DFT results

Formula, Case, Theory, Remark, Result
amorphous SiO2 with a surface F coverage of 4.1 nm⁻², "etch step (*O)2SiF2 + CHF3(g) → (*O)SiF3 + *OCHF2 (CHF3 breaking the Si-O back bond; once the site has reacted with 1 HF), site: Si, initial bonds: F 1.56 Å, F 1.57 Å, O 1.60 Å, O 1.60 Å, bond broken: 1.60 Å, cell area: 1.45 nm²", r2SCAN+rVV10, "one patch of a glass that a learned potential made; one site of one small amorphous model; the surface is metastable, as it has a lower form", Si-F distance at the transition state (a bond that the reaction forms) 1.67 Å; O-C distance at the transition state (a bond that the reaction forms) 2.33 Å; fluorine–carbon separation in the transition state for the bond that breaks 2.39 Å; silicon–oxygen separation in the transition state for the bond that breaks 1.74 Å
Cl-terminated Si(111) with one Cl per top-layer Si atom, "etch step F(g) → F (on the site's own Si), with none of the surface's bonds parted (the first reaction of F• near the Si-Si back bond of (*Si)3SiCl), in-plane supercell area: 1.15 nm2", r2SCAN+rVV10, its electronic state is in doubt; the etchant has already bound at the start; the saddle may be that of another motion, Si-F separation at the saddle point (bond formed in the reaction) 1.94 Å; lower bound on the imaginary frequency of the transition state 223 cm-1